Calculated properties

Crystal & Case & Theory & Work function Φ [eV] \\
\hline
α-TiCl3 & nanosheet, 2-layer-thick film & LDA & 5.39 \\